PuSb$_2$ (plutonium diantimonide) (space group Cmce, No. 64); r²SCAN+rVV10; mass density 9.71 g/cm3
Sc$_3$Mg$_3$Ag$_2$ (space group Pmmm, No. 47); r²SCAN; DOS at the Fermi level 0.66 per eV per atom
CaMgAg$_2$ (space group R$\bar{3}$m, No. 166); r²SCAN; ε″ (interband, 0.5 eV) 72; ε″ (interband, 0.75 eV) 27; ε″ (interband, 1 eV) 18; ε″ (interband, 1.25 eV) 10; ε″ (interband, 1.5 eV) 6.8; ε″ (interband, 2 eV) 7.5
Tl$_3$Nd$_2$TbTe$_6$ (space group C2/m, No. 12); r²SCAN+rVV10 shifted to the HSE06 gap (remark: 4f levels left out); calculated energy difference ΔE (absorption onset minus band gap) 1.27 eV; lowest photon energy with direct absorption coefficient α$_{dir}$ ≥ 10 μm⁻¹ 2.75 eV; α at 589 nm (direct transitions only) 0.13 per μm; ideal solar cell efficiency for a 0.5 μm thick absorber with direct absorption only 6.1 %
Sc$_3$ZrAs$_4$ (space group Cmmm, No. 65); r²SCAN; Sc 3d orbital occupancy per atom 1.8; centre of gravity of the occupied Sc 3d states with respect to the Fermi energy -2.98 eV; Zr 4d orbital occupancy per atom 2.9; As 4s orbital occupancy per atom 1.6; centre of gravity of the occupied As 4s states with respect to the Fermi energy -11.35 eV; As 4p orbital occupancy per atom 4.0
β-manganese pyrovanadate (space group C2/m, No. 12); r²SCAN+U; shear modulus 34.0 GPa; Young's modulus E 91.6 GPa; Poisson's ratio (μ) 0.35; mass density 3.84 g/cm3; bulk modulus 93.3 GPa; universal anisotropy index (5G_V/G$_R$ + K$_V$/K$_R$ − 6) 0.96 [measured: density = 3.8 g/cm³ (thortveitite type, X-ray)]
fluorite-type lutetium dihydride; r²SCAN; L* (CIELAB colour) 44; a* value -13; CIE b* -28; CIELAB chroma 30
Rb$_2$B$_4$O$_5$(OH)$_4$·H$_2$O (space group P$\bar{1}$, No. 2); r²SCAN shifted to the HSE06 gap; principal refractive index at 589 nm (51° from a) 1.50; refractive index n for 589 nm light polarised at 30° to the c axis 1.51; principal refractive index at 589 nm (45° from a) 1.54
Ta$_3$ZnC$_2$ (space group P6$_3$/mmc, No. 194); r²SCAN; Ta 5d orbital occupancy per atom 4.0; centre of gravity of the occupied Ta 5d states with respect to the Fermi energy -3.76 eV; Zn 3d orbital occupancy per atom 9.9; centre of gravity of the occupied Zn 3d states with respect to the Fermi energy -6.86 eV; C 2p orbital occupancy per atom 3.3; centre of gravity of the occupied C 2p states with respect to the Fermi energy -5.18 eV
CaFe$_2$SiC (space group Cmcm, No. 63); r²SCAN; V/N 13.5 Å³/atom
Na4CdGe2Se6 (space group C2); r²SCAN; mean energy of the filled selenium 4p states measured from the valence band edge -1.60 eV
P$_2$Te$_2$O$_9$ (space group Cc, No. 9); r²SCAN shifted to the HSE06 gap; lowest photon energy with direct absorption coefficient α$_{dir}$ ≥ 1 μm⁻¹ 5.17 eV; calculated energy difference ΔE (absorption onset minus band gap) 0.10 eV; lowest photon energy with direct absorption coefficient α$_{dir}$ ≥ 10 μm⁻¹ 5.35 eV; α at 589 nm (direct transitions only) 0.00 per μm; ideal solar cell efficiency for a 0.5 μm thick absorber with direct absorption only 0.0 %
Zr$_3$RhPd$_2$Al$_3$ (space group P$\bar{6}$2m, No. 189); r²SCAN; L* (CIELAB colour) 79; a* value 0.00; CIE b* 4; CIELAB chroma 4
Sr$_2$Cu$_9$Al (space group Cmmm, No. 65); r²SCAN; width of the hyperbolic frequency range 0.00 eV; avg. Im ε$_{inter}$ for λ from 800 to 2500 nm 33
Sc$_3$TeS (space group P2$_1$/m, No. 11); r²SCAN; C11 134 GPa; C12 68.4 GPa; C13 48.8 GPa; C22 142 GPa; C23 56.4 GPa; C33 100 GPa
Ba$_2$AgAu$_3$ (space group Fmmm, No. 69); r²SCAN; width of the hyperbolic frequency range 0.00 eV; avg. Im ε$_{inter}$ for λ from 800 to 2500 nm 15
ZnVO$_3$ (space group Pnma, No. 62); r²SCAN+U; C44 96.1 GPa; C55 128 GPa; C66 79.7 GPa
BaFe$_2$H$_6$ (space group P6/mmm, No. 191); r²SCAN; R(450 nm) 20 %; R(550 nm) 24 %; R(633 nm) 28 %; R(650 nm) 29 %
CaPd$_2$P (space group Cmcm, No. 63); r²SCAN; d$_{NN}$(Pd–P) 2.40 Å; d$_{NN}$(Ca–P) 2.84 Å
Rb3CaPu2S6 (space group C2/m); r²SCAN+rVV10; net magnetization 0.75 Bohr magnetons per atom
RbTlCr$_2$O$_8$ (space group P$\bar{3}$, No. 147); r²SCAN; d$_{NN}$(Cr–O) 1.60 Å; d$_{NN}$(Tl–O) 2.22 Å; d$_{NN}$(Rb–O) 3.11 Å
K3PuP2S8 (space group P21/c); r²SCAN+rVV10; largest magnetic moment from the spin density integrated over an atomic sphere 4.79 μ_B; average spin splitting in the highest 1 eV of occupied states 0.000 eV; mean spin-splitting energy over the first 1 eV of the unoccupied bands 0.00 eV; energy difference E$_{non}$-AM − E$_{AM}$ between the most stable non-altermagnetic and altermagnetic orders 0.0 meV per magnetic atom
CsRb$_2$CrCl$_6$ (space group P2$_1$/c, No. 14); r²SCAN+U+rVV10; Cs 5p orbital occupancy per atom 6.0; mean energy of the filled cesium 5p states measured from the valence band edge -6.36 eV; Rb 4p orbital occupancy per atom 6.0; mean energy of the filled rubidium 4p states measured from the valence band edge -8.67 eV; Cr 3d orbital occupancy per atom 4.4; mean energy of the filled chromium 3d states measured from the valence band edge -1.71 eV
LaY$_7$ (space group Fm$\bar{3}$m, No. 225); r²SCAN; V/N 34.0 Å³/atom
ScCo$_2$Si$_3$ (space group C2/m, No. 12); r²SCAN; Fermi-level DOS projected onto Sc 3d orbitals (per eV per Sc atom) 0.37; Fermi-level DOS projected onto Co 3d orbitals (per eV per Co atom) 0.36; Fermi-level DOS projected onto Si 3p orbitals (per eV per Si atom) 0.12
K$_2$TcBr$_2$Cl$_4$ (space group C2/m, No. 12); r²SCAN+rVV10; mean atoms-in-molecules (AIM) basin volume for K 21.6 Å³; mean atoms-in-molecules (AIM) basin volume for Tc 12.7 Å³; mean atoms-in-molecules (AIM) basin volume for Br 34.5 Å³; mean atoms-in-molecules (AIM) basin volume for Cl 29.9 Å³
Hf$_3$O (space group R$\bar{3}$c, No. 167); r²SCAN; shear modulus 84.6 GPa; Young's modulus E 215 GPa; Poisson's ratio (μ) 0.27; mass density 13.4 g/cm3; bulk modulus 158 GPa; universal anisotropy index (5G_V/G$_R$ + K$_V$/K$_R$ − 6) 0.22
Hf$_2$CrNi$_9$ (space group P4/mmm, No. 123); r²SCAN; principal EFG component V$_{zz}$ at the Cr site 0.35 ×10²¹ V/m²; chromium electric field gradient (EFG) asymmetry parameter 0.00; magnitude of C$_Q$(Cr) 1.28 MHz; highest nuclear quadrupole resonance frequency of chromium 0.641 MHz
Zr2Co3Sn (space group P63/mmc); r²SCAN; avg. spin mag. moment per Co (own + induced) 1.49 μ_B
Ba6AgSe2I3 (space group C2/m); r²SCAN+rVV10; Fermi-level density of states g(E$_F$) in the presence of SOC 0.30 per eV per atom
Ti2Pd6Pt (space group C2/m); r²SCAN; avg. Im ε$_{inter}$ for λ from 800 to 2500 nm 43
SrMg$_3$In (space group P2$_1$/m, No. 11); r²SCAN; magnitude of C$_Q$(In) 84.8 MHz; highest nuclear quadrupole resonance frequency of indium 13.4 MHz